DFT results

Within r2SCAN, rubidium tetrafluoroaluminate in Pmmn, orthorhombic is found to have a net moment of 0.0 μB per atom.
The (211) surface of TmRuZn in Imma was studied in r2SCAN, where its surface energy equals 1.6 J/m².
Within DD-r2SCANH with spin-orbit coupling, stannite Cu2ZnSiTe4 in I-42m is found to have an excess of the least direct gap over the band gap by DD-r2SCANH of 0.09 eV.
Within r2SCAN+rVV10, CrTiTe5 in P2_1/m, monoclinic is found to have a volume of 27 Å³ per atom.